crystal & symmetry & method & density of states within about 0.2 eV of the Fermi level [states/eV per atom] \\
\hline
NbTa2Si6 & C222 & PBE & 0.341 \\